Calculated properties

Formula  Space group  Case  Theory  Result
W6O15N  Cm  -  DFT (r2SCAN)  least plasma energy over polarisations 0.99 eV; ratio of the second-greatest to the greatest of the three principal plasma energies 0.74; share of sunlight that a flat surface absorbs 57 %; transmittance of daylight through a film 200 nm thick 11 %; plasmonic quality −ε1/ε2 at 555 nm 0.00; reflectance at 555 nm 23 %
Y2NF2  P-3m1  -  r2SCAN+D4  least plasma energy over polarisations 1.26 eV; ratio of the second-greatest to the greatest of the three principal plasma energies 1; share of sunlight that a flat surface absorbs 50 %
AgTe2  P-3m1  wavelength: 633, thickness: 10  r2SCAN+D4  least plasma energy over polarisations 6.47 eV; ratio of the second-greatest to the greatest of the three principal plasma energies 0.84; reflectance at 633 nm 85 %; plasmonic quality −ε1/ε2 at 633 nm 2.09; lightness L* 94; redness a* -1
BaLaAg2O4 (barium lanthanum silver oxide)  P4/mmm  -  DFT (r2SCAN)  least plasma energy over polarisations 0.13 eV; ratio of the second-greatest to the greatest of the three principal plasma energies 1; share of sunlight that a flat surface absorbs 60 %; transmittance of daylight through a film 10 nm thick 91 %; plasmonic quality −ε1/ε2 at 633 nm 0.00; reflectance at 633 nm 7 %
Zr2TiS3Cl3  Pmmn  -  r2SCAN+rVV10  least plasma energy over polarisations 0.07 eV; ratio of the second-greatest to the greatest of the three principal plasma energies 0.10; share of sunlight that a flat surface absorbs 67 %; transmittance of daylight through a film 10 nm thick 78 %; plasmonic quality −ε1/ε2 at 633 nm 0.00; reflectance at 633 nm 18 %
LiPd2Al4 intermetallic  R-3m  wavelength: 800, thickness: 10  DFT (PBEsol)  least plasma energy over polarisations 7.33 eV; ratio of the second-greatest to the greatest of the three principal plasma energies 1; reflectance at 800 nm 91 %; plasmonic quality −ε1/ε2 at 800 nm 4.36; lightness L* 68; redness a* 29
CsMo3S3 (cesium molybdenum sulfide)  P6_3/m  -  DFT (r2SCAN)  least plasma energy over polarisations 0.00 eV; ratio of the second-greatest to the greatest of the three principal plasma energies 0.00; share of sunlight that a flat surface absorbs 67 %; transmittance of daylight through a film 200 nm thick 7 %; plasmonic quality −ε1/ε2 at 555 nm 0.00; reflectance at 555 nm 33 %
KBa3Ta4O12 (potassium barium tantalum oxide)  Im-3m  -  DFT (r2SCAN)  least plasma energy over polarisations 4.34 eV; ratio of the second-greatest to the greatest of the three principal plasma energies 1; share of sunlight that a flat surface absorbs 40 %; transmittance of daylight through a film 10 nm thick 96 %; plasmonic quality −ε1/ε2 at 633 nm 2.72; reflectance at 633 nm 70 %
Ba3AgBi4O12 (barium silver bismuth oxide)  Im-3m  -  DFT (r2SCAN)  least plasma energy over polarisations 3.94 eV; ratio of the second-greatest to the greatest of the three principal plasma energies 1; share of sunlight that a flat surface absorbs 50 %; transmittance of daylight through a film 10 nm thick 93 %; plasmonic quality −ε1/ε2 at 633 nm 0.00; reflectance at 633 nm 1 %
Ca3NdTbTe2Se3  R3m  -  r2SCAN+rVV10  least plasma energy over polarisations 0.65 eV; ratio of the second-greatest to the greatest of the three principal plasma energies 1; share of sunlight that a flat surface absorbs 66 %; transmittance of daylight through a film 10 nm thick 72 %; plasmonic quality −ε1/ε2 at 633 nm 0.00; reflectance at 633 nm 18 %
Sr4Bi3Br (strontium bismuth bromide)  Pm-3m  -  r2SCAN+rVV10  least plasma energy over polarisations 2.59 eV; ratio of the second-greatest to the greatest of the three principal plasma energies 1; share of sunlight that a flat surface absorbs 64 %; transmittance of daylight through a film 200 nm thick 7 %; plasmonic quality −ε1/ε2 at 555 nm 0.00; reflectance at 555 nm 13 %
Sr3SbO  Pm-3m  -  r2SCAN+rVV10  least plasma energy over polarisations 3.57 eV; ratio of the second-greatest to the greatest of the three principal plasma energies 1; share of sunlight that a flat surface absorbs 58 %; transmittance of daylight through a film 10 nm thick 93 %; plasmonic quality −ε1/ε2 at 633 nm 0.00; reflectance at 633 nm 9 %
Ge4W3N9  P-6m2  -  DFT (r2SCAN)  least plasma energy over polarisations 0.01 eV; ratio of the second-greatest to the greatest of the three principal plasma energies 1; share of sunlight that a flat surface absorbs 72 %; transmittance of daylight through a film 200 nm thick 4 %; plasmonic quality −ε1/ε2 at 555 nm 0.00; reflectance at 555 nm 28 %
Pd2Cu5Be5 intermetallic  P4/nmm  wavelength: 532, thickness: 10  DFT (PBEsol)  least plasma energy over polarisations 7.30 eV; ratio of the second-greatest to the greatest of the three principal plasma energies 1; reflectance at 532 nm 75 %; plasmonic quality −ε1/ε2 at 532 nm 1.85; lightness L* 91; redness a* 1
Na4AuO (sodium gold oxide)  Cmcm  -  DFT (r2SCAN)  least plasma energy over polarisations 1.71 eV; ratio of the second-greatest to the greatest of the three principal plasma energies 0.81; share of sunlight that a flat surface absorbs 70 %; plasmonic quality −ε1/ε2 at 1550 nm 0.09; reflectance at 1550 nm 43 %; contrast of the reflectance between polarisations at 1550 nm 53 points
Na3Li29Cu10Al22 intermetallic  I-43m  -  DFT (r2SCAN)  least plasma energy over polarisations 4.47 eV; ratio of the second-greatest to the greatest of the three principal plasma energies 1; share of sunlight that a flat surface absorbs 30 %; transmittance of daylight through a film 10 nm thick 60 %; plasmonic quality −ε1/ε2 at 633 nm 1.41; reflectance at 633 nm 62 %